GaInB₂As₄ (010) surface (P1, #1), 9.2 Å film / DFT-PBEsol / ionization potential: 5.01 eV
copper germanium sulphide (010) surface (Imm2, #44), 5.5 Å film / DFT-PBEsol / ionization potential: 4.93 eV
caesium ozonide (100) surface (P2₁/c, #14), 11.6 Å film / SOGGA / ionization potential: 3.60 eV
Al₃GaAs₃Sb (112̄0) surface (P3m1, #156), 10.2 Å film / HISS / ionization potential: 5.65 eV
MnSe₂O₅ (001) surface (C2/c, #15), 12.7 Å film / DFT-PBEsol / ionization potential: 4.47 eV
AlGa₃N₂P₂ (112̄0) surface (R3m, #160), 5.3 Å film / r2SCAN+SOC / ionization potential: 5.40 eV
AlGaSrSe₄ (101) surface (P4/nbm, #125), 9.6 Å film / BEEF-vdW / ionization potential: 5.94 eV
NbO2I (Pnma), sheet, 2 layers / r2SCAN+rVV10 / ionization potential: 5.91 eV
CoY₆Br₁₀ (010) surface (P1̄, #2), 8.0 Å film / DFT-HSE06 / ionization potential: 4.19 eV
VZn₂AcN₄ (100) surface (I4̄2m, #121), 10.7 Å film / DFT-HSE06 / ionization potential: 5.57 eV
SnSTe (110) surface (Imma, #74), 11.1 Å film / DFT-PBEsol / ionization potential: 5.49 eV
TlSe-type GaInTe₂ (100) surface, 16.5 Å film / DFT-r2SCAN / ionization potential: 5.17 eV
ZnCdMg₂O₄ (010) surface (Cm, #8), 6.7 Å film / DFT (LDA) / ionization potential: 5.90 eV
BeZnTe2 (Pmc21), (010) surface, 21.4 Å film / r2SCAN+rVV10 / ionization potential: 5.29 eV
cobalt trichloride, neutral Vac_Co defect in a sheet, 32-atom cell / mBEEF / ionization potential: 7.64 eV
α-cristobalite beryllium difluoride (001) surface (P4₁2₁2, #92), 9.9 Å film / DFT-HSE06 / ionization potential: 11.04 eV